With PBEsol on HSE06 bands + SOC, we obtain for p-type transport in orthorhombic Sb<sub>2</sub>Se<sub>3</sub> in Pnma a 300 K effective mass for conductivity in the a direction of 5.4 m_0, a conductivity effective mass along b at 300 K of 0.87 m_0 and a conductivity effective mass m*<sub>σ</sub> along c (T = 300 K) of 0.53 m_0.
Calculations on p-type transport in chalcopyrite CuAlSe<sub>2</sub> with PBEsol on HSE06 bands + SOC yield a 300 K effective mass for conductivity in the a direction of 1.1 m_0 and a conductivity effective mass m*<sub>σ</sub> along c (T = 300 K) of 0.57 m_0.
With PBEsol on HSE06 bands, we obtain for n-type carriers in quartz-type GeO<sub>2</sub> a 300 K effective mass for conductivity in the a direction of 0.44 m_0 and a conductivity effective mass m*<sub>σ</sub> along c (T = 300 K) of 0.40 m_0.
Calculations on p-type transport in rutile MgF<sub>2</sub> in P4<sub>2</sub>/mnm with PBEsol on HSE06 bands (remark: At their thermal speed the carriers would travel less than 0.5 nm between collisions, so transport in bands, which the calculation assumes, doesn't hold) yield a 300 K effective mass for conductivity in the a direction of 3.1 m_0 and a conductivity effective mass m*<sub>σ</sub> along c (T = 300 K) of 3.6 m_0.
Calculations on p-type transport in hexagonal ZnTe in P6<sub>3</sub>mc with PBEsol on HSE06 bands + SOC yield a 300 K effective mass for conductivity in the a direction of 0.40 m_0 and a conductivity effective mass m*<sub>σ</sub> along c (T = 300 K) of 1.0 m_0.
With PBEsol on HSE06 bands + SOC, we obtain for electrons in rhombohedral BaTiO3 in R3m a conductivity effective mass m*<sub>c</sub> at T = 300 K of 1.7 m_0, a DOS effective mass including valley degeneracy at 300 K of 3.4 m_0, an effective DOS at 300 K of 16 ×10¹⁹ per cm³, a modelled thermopower at 300 K for a carrier density of 1 × 10¹⁸ cm⁻³ of -600 μV K⁻¹, an optical dielectric constant of 4.90 and a static dielectric constant of 41.6.
Calculations on n-type carriers in 2H-WTe<sub>2</sub> with PBEsol on HSE06 bands + SOC (remark: Along at least one direction, the mobility isn't converged) yield a 300 K effective mass for conductivity in the a direction of 0.43 m_0 and a conductivity effective mass m*<sub>σ</sub> along c (T = 300 K) of 0.55 m_0.